According to r2SCAN, Ca$_{2}$Al$_{5}$ in C2/m has a G-modulus of 38.9 GPa, a Young's modulus of elasticity of 94.7 GPa, a Poisson's ratio of 0.22, a density ρ of 2.36 g/cc, an incompressibility K of 55.3 GPa and an A$_{U}$ of 0.25.
At the r2SCAN level, NpPS$_{4}$ in I4$_{1}$/acd shows a G-modulus of 20.0 GPa, a Young's modulus of elasticity of 51.2 GPa, a Poisson's ratio of 0.28, a density ρ of 4.53 g/cc, an incompressibility K of 38.4 GPa and an A$_{U}$ of 0.34.
According to r2SCAN, MgTeO4 in P2/c has a G-modulus of 85.5 GPa, a Young's modulus of elasticity of 213 GPa, a Poisson's ratio of 0.25, a density ρ of 5.43 g/cc, an incompressibility K of 138 GPa and an A$_{U}$ of 0.29.
At the r2SCAN+rVV10 level, CrMo$_{2}$Se$_{2}$S$_{4}$ in R3m shows a G-modulus of 33.0 GPa, a Young's modulus of elasticity of 81.4 GPa, a Poisson's ratio of 0.23, a density ρ of 5.24 g/cc, an incompressibility K of 37.3 GPa and an A$_{U}$ of 5.0.
According to r2SCAN, Sr$_{3}$Au$_{4}$In$_{4}$ in Immm has a G-modulus of 22.9 GPa, a Young's modulus of elasticity of 60.9 GPa, a Poisson's ratio of 0.33, a density ρ of 8.93 g/cc, an incompressibility K of 60.1 GPa and an A$_{U}$ of 1.1.
At the r2SCAN level, Mo$_{3}$Zn$_{2}$N in P4$_{1}$32 shows a G-modulus of 112 GPa, a Young's modulus of elasticity of 291 GPa, a Poisson's ratio of 0.30, a density ρ of 9.26 g/cc, an incompressibility K of 242 GPa and an A$_{U}$ of 0.03.
At the r2SCAN level, Ca$_{2}$Mg$_{3}$Ni$_{2}$ in C2/m shows a G-modulus of 22.1 GPa, a Young's modulus of elasticity of 57.2 GPa, a Poisson's ratio of 0.30, a density ρ of 2.99 g/cc, an incompressibility K of 46.6 GPa and an A$_{U}$ of 1.2.
According to r2SCAN+rVV10, MgAl2Se2S2 in R-3m has a G-modulus of 21.3 GPa, a Young's modulus of elasticity of 54.0 GPa, a Poisson's ratio of 0.26, a density ρ of 3.18 g/cc, an incompressibility K of 34.4 GPa and an A$_{U}$ of 1.9.
According to r2SCAN, Ba$_{2}$AgAu$_{6}$Si in R$\bar{3}$m has a G-modulus of 18.5 GPa, a Young's modulus of elasticity of 51.0 GPa, a Poisson's ratio of 0.38, a density ρ of 10.8 g/cc, an incompressibility K of 70.9 GPa and an A$_{U}$ of 1.1.
According to r2SCAN+rVV10, C$_{24}$H$_{40}$N$_{2}$O$_{4}$ in P$\bar{1}$ has a G-modulus of 5.4 GPa, a Young's modulus of elasticity of 14.6 GPa, a Poisson's ratio of 0.35, a density ρ of 1.27 g/cc, an incompressibility K of 14.1 GPa and an A$_{U}$ of 2.7.
According to r2SCAN, SrMoO3(HAsO4)·H2O in C2/c has a G-modulus of 11.7 GPa, a Young's modulus of elasticity of 32.3 GPa, a Poisson's ratio of 0.37, a density ρ of 3.79 g/cc, an incompressibility K of 41.4 GPa and an A$_{U}$ of 13.
According to r2SCAN, YNiC2 in Amm2 has a G-modulus of 104 GPa, a Young's modulus of elasticity of 259 GPa, a Poisson's ratio of 0.24, a density ρ of 5.88 g/cc, an incompressibility K of 157 GPa and an A$_{U}$ of 0.39.
According to r2SCAN+rVV10, ordered Hg$_{0.75}$Cd$_{0.25}$S in I$\bar{4}$2m has a G-modulus of 13.7 GPa, a Young's modulus of elasticity of 38.4 GPa, a Poisson's ratio of 0.40, a density ρ of 6.87 g/cc, an incompressibility K of 62.1 GPa and an A$_{U}$ of 1.6.
According to r2SCAN+rVV10, MnPS$_{4}$ in C2/m has a G-modulus of 33.3 GPa, a Young's modulus of elasticity of 79.9 GPa, a Poisson's ratio of 0.20, a density ρ of 3.31 g/cc, an incompressibility K of 29.4 GPa and an A$_{U}$ of 7.9.
At the r2SCAN level, YAgGa in Imm2 shows a G-modulus of 47.6 GPa, a Young's modulus of elasticity of 120 GPa, a Poisson's ratio of 0.26, a density ρ of 7.06 g/cc, an incompressibility K of 83.2 GPa and an A$_{U}$ of 0.13.
According to r2SCAN, L21 Ni$_{2}$ZrAl has a G-modulus of 35.9 GPa, a Young's modulus of elasticity of 100 GPa, a Poisson's ratio of 0.40, a density ρ of 6.95 g/cc, an incompressibility K of 164 GPa and an A$_{U}$ of 0.33.
According to r2SCAN, TmPdAs in Pnma has a G-modulus of 57.4 GPa, a Young's modulus of elasticity of 149 GPa, a Poisson's ratio of 0.30, a density ρ of 10.5 g/cc, an incompressibility K of 120 GPa and an A$_{U}$ of 0.13.
According to r2SCAN, FePtAl in Cmcm has a G-modulus of 76.3 GPa, a Young's modulus of elasticity of 201 GPa, a Poisson's ratio of 0.32, a density ρ of 11.3 g/cc, an incompressibility K of 186 GPa and an A$_{U}$ of 1.6.
According to r2SCAN, NbZnAl in Amm2 has a G-modulus of 110 GPa, a Young's modulus of elasticity of 268 GPa, a Poisson's ratio of 0.21, a density ρ of 6.76 g/cc, an incompressibility K of 156 GPa and an A$_{U}$ of 0.03.
According to r2SCAN, Pd$_{2}$Pt$_{3}$B$_{2}$ in C2/m has a G-modulus of 34.1 GPa, a Young's modulus of elasticity of 96.2 GPa, a Poisson's ratio of 0.41, a density ρ of 15 g/cc, an incompressibility K of 173 GPa and an A$_{U}$ of 2.0.
At the r2SCAN level, Ni$_{4}$GaGe$_{3}$ in Cm shows a G-modulus of 69.7 GPa, a Young's modulus of elasticity of 182 GPa, a Poisson's ratio of 0.30, a density ρ of 8.21 g/cc, an incompressibility K of 152 GPa and an A$_{U}$ of 0.36.
At the r2SCAN level, BaAlSn$_{3}$ in Cmcm shows a G-modulus of 15.2 GPa, a Young's modulus of elasticity of 41.1 GPa, a Poisson's ratio of 0.35, a density ρ of 5.80 g/cc, an incompressibility K of 45.8 GPa and an A$_{U}$ of 1.9.
According to r2SCAN+rVV10, C6H5K2NaO7 in P-1 has a G-modulus of 14.3 GPa, a Young's modulus of elasticity of 37.2 GPa, a Poisson's ratio of 0.30, a density ρ of 2.13 g/cc, an incompressibility K of 28.4 GPa and an A$_{U}$ of 1.2.
According to r2SCAN, La$_{2}$TaIr$_{3}$ in R$\bar{3}$m has a G-modulus of 59.9 GPa, a Young's modulus of elasticity of 160 GPa, a Poisson's ratio of 0.33, a density ρ of 14.2 g/cc, an incompressibility K of 157 GPa and an A$_{U}$ of 0.60.
At the r2SCAN level, Ni$_{2}$PdSi$_{4}$ in R$\bar{3}$m shows a G-modulus of 70.4 GPa, a Young's modulus of elasticity of 186 GPa, a Poisson's ratio of 0.32, a density ρ of 5.88 g/cc, an incompressibility K of 170 GPa and an A$_{U}$ of 0.76.
At the r2SCAN+U level, SrNiIrO$_{6}$ in P312 shows a G-modulus of 48.2 GPa, a Young's modulus of elasticity of 126 GPa, a Poisson's ratio of 0.31, a density ρ of 6.13 g/cc, an incompressibility K of 106 GPa and an A$_{U}$ of 0.81.
At the r2SCAN level, Sr$_{2}$RuGa$_{2}$ in C2/m shows a G-modulus of 20.7 GPa, a Young's modulus of elasticity of 52.7 GPa, a Poisson's ratio of 0.27, a density ρ of 5.35 g/cc, an incompressibility K of 36.9 GPa and an A$_{U}$ of 0.62.
At the r2SCAN level, Rh2TaGa in I4/mmm shows a G-modulus of 83.8 GPa, a Young's modulus of elasticity of 226 GPa, a Poisson's ratio of 0.35, a density ρ of 12.9 g/cc, an incompressibility K of 242 GPa and an A$_{U}$ of 1.3.
According to r2SCAN+U, ZnMnWO$_{6}$ in P4$_{2}$nm has a G-modulus of 96.3 GPa, a Young's modulus of elasticity of 251 GPa, a Poisson's ratio of 0.30, a density ρ of 7.11 g/cc, an incompressibility K of 210 GPa and an A$_{U}$ of 1.3.
At the r2SCAN level, Zr$_{4}$InC$_{2}$Te in P$\bar{6}$m2 shows a G-modulus of 91.3 GPa, a Young's modulus of elasticity of 222 GPa, a Poisson's ratio of 0.22, a density ρ of 7.15 g/cc, an incompressibility K of 131 GPa and an A$_{U}$ of 0.00.
At the r2SCAN level, K$_{3}$ErSi$_{3}$O$_{8}$(OH)$_{2}$ in Pnma shows a G-modulus of 31.6 GPa, a Young's modulus of elasticity of 79.9 GPa, a Poisson's ratio of 0.26, a density ρ of 3.41 g/cc, an incompressibility K of 52.7 GPa and an A$_{U}$ of 0.99.
At the r2SCAN level, YbBi2O4Cl in P4/mmm shows a G-modulus of 42.6 GPa, a Young's modulus of elasticity of 108 GPa, a Poisson's ratio of 0.27, a density ρ of 8.71 g/cc, an incompressibility K of 70.7 GPa and an A$_{U}$ of 1.8.